ωB97M-V/C-PCM//B3LYP-D4 run on Si(NH2)2F-NH2 + H3PO4 reaction in water (Si–N bond breaking, silicon nitride cluster model), 3 further explicit waters, etchant at 1 mol/L, associative path (remark: this method missed its lab check; the change with temperature is unreliable; ωB97M-V's Si-N barriers are far below those from measured etch rates) finished: log10 of the Eyring rate constant per bond (s⁻¹) at 80 °C and 1 M etchant = 7.7, log10 of the Eyring rate constant per bond (s⁻¹) at 160 °C and 1 M etchant = 8.2
DFT (r2SCAN) run on a-In–Ga–Zn–O with cation ratio In:Ga:Zn = 5:1:3, O atom (bonded to 3 In; 3.27 Å from the defect) at an O vacancy (charge 0; the missing O was bonded to 3 In and 1 Zn; nearest metals In at 1.7 Å, In at 1.8 Å, In at 2.7 Å, Zn at 2.7 Å and In at 3.6 Å) (remark: such values missed their lab check; a learned potential made the glass) finished: ¹⁷O quadrupole coupling constant (C_Q) = 4.52 MHz, asymmetry η_Q of the quadrupole coupling tensor = 0.66
r2SCAN ΔSCF on r2SCAN+rVV10 geometries run on pristine NiSi(010) in the Pnma setting with b as the smallest lattice parameter, C atom (bonded to 2 H, O and C) of intact adsorbed EtOH, coverage 0.89 per nm² (remark: not checked against measurements; the thin slab distorts; the surface is metastable, as it has a lower form) finished: core-level C 1s binding-energy shift (relative to C bonded to 2 H, O and C in gaseous EtOH, after adding the adsorbate-free surface's work function) = -0.55 eV, initial-state part of the C 1s shift (relative to C bonded to 2 H, O and C in gaseous EtOH, after adding the adsorbate-free surface's work function) = 1.92 eV, final-state (screening) part of the C 1s shift (relative to C bonded to 2 H, O and C in gaseous EtOH, after adding the adsorbate-free surface's work function) = -2.47 eV
r2SCAN on HSE06 geometries run on monoclinic hafnium(IV) oxide, Cr-on-Hf substitution (CrHf), charge -1, spin 3/2, about C1 symmetry, nucleus: Cr with 6 O at 1.92 to 2.23 Å, part of the defect and with the most spin (remark: transition-metal guests' couplings missed their lab check; the orbital term is left out, and may be large; in a test radical the isotropic part was over 25% off the all-electron value) finished: ⁵³Cr isotropic HFCC a_iso = 29.1 MHz, ⁵³Cr dipolar hyperfine coupling A_dip (A∥ = A_iso + 2A_dip) = -1.01 MHz
DFT (r2SCAN) run on SiC [P63mc], cleavage through a sheet of interstitial H in the (0001) plane, 4H polytype, 12.2 H per nm² or 1 per primitive cell of the plane, neutral cell, cut between atomic planes 1.89 Å apart, with Si outermost on one side and C on the other, with H in the crystal before cleaving (remark: the guests by themselves already part the crystal; on a k-mesh that may miss the band edges) finished: calculated energy gap E_g with any defect-induced states included = 1.29 eV
DFT (PBEsol) run on Ca-doped polar orthorhombic (Pca2_1) Hf0.5Zr0.5O2 with Ca on 3.12% of cation sites, compensating vacancies on 1.56% and uncompensated vacancies on 3.12% of the O sites, stress-free, one quasi-random Zr16Hf15CaO61 cell, single domain, axis 1 the long one and 3 along the polarization as counted from fluorite (remark: not checked against measurements) finished: e33 = -1.16 C/m2, e31 = -1.00 C/m2, e32 = -1.28 C/m2, e15 = -0.04 C/m2, e24 = 0.76 C/m2
PBEsol (partly with r2SCAN force constants) + T-matrix and Boltzmann transport run on beta-gallium sesquioxide [C2/m], C-on-O substitution (CO), threefold (two tetrahedral Ga neighbors) O site, neutral, C relaxed off the site, 1e20 defects/cm³ (remark: the same calculation in r2SCAN missed its lab check; the longest shear waves are probably too slow) finished: mean phonon-defect scattering rate τ⁻¹ at 1 THz from the mass perturbation V_M alone = 0.00027 ns⁻¹
HSE06//r2SCAN+rVV10 run on initially bare Si0.5Ge0.5(100), with buckled dimers (p(2×2)), after adsorbing 8.2 Br per nm², reaction HBr(g) → Br(surface) + 1/2 H2(g), 1.23 nm² cell (remark: r2SCAN+rVV10 missed its lab check on metals; a rebuilt layer, which a real surface needn't reach; one random arrangement of the alloy) finished: integral reaction energy at this coverage, averaged from zero coverage = -1.11 eV
rev-vdW-DF2 run on N2 on the (10-11) surface of ruthenium finished: adsorption-induced change in zero-point energy = 0.04 eV, Bader charge on the adsorbate (net) = -0.92 e, work function change upon adsorption at one adsorbate per 0.93 nm² = 0.12 eV, largest harmonic frequency of the adsorbed species = 1144 cm⁻¹
scalar-relativistic r2SCAN run on isolated neutral Co–Cs atom pair, lowest electronic state found finished: energy separation of the two lowest-lying electronic configurations found at an internuclear distance of 0.4 Å = 0.93 eV, energy separation of the two lowest-lying electronic configurations found at an internuclear distance of 0.5 Å = 0.02 eV, energy separation of the two lowest-lying electronic configurations found at an internuclear distance of 0.6 Å = 0.31 eV, energy separation of the two lowest-lying electronic configurations found at an internuclear distance of 0.7 Å = 0.97 eV, energy separation of the two lowest-lying electronic configurations found at an internuclear distance of 1.6 Å = 0.84 eV, energy separation of the two lowest-lying electronic configurations found at an internuclear distance of 1.8 Å = 0.20 eV
ωB97M-V/SMD//B3LYP-D4 run on the transition state in the aqueous cleavage of the Hf-O bond of Hf(OH)3-OHf(OH)3 (a cluster model of HfO2) by OH⁻, 4 further explicit waters, etchant at 1 mol/L, hydrolysis; at this point: Hf-O breaks finished: bond order (Wiberg) of the Hf–O linkage to the departing fragment = 0.07, intrinsic atomic orbital partial charge on the central hafnium atom = 1.77 e, IAO partial charge of the leaving oxygen atom = -0.86 e
HSE06-D3(BJ)//r2SCAN+rVV10 run on a-SiO2 (4.1 OH/nm²), trimethoxy(propyl)silane adsorbed, 1.45 nm² cell (remark: not checked against measurements; one patch of a glass that a learned potential made; the slab has a lower form) finished: molecular adsorption energy (negative if bound) = -1.54 eV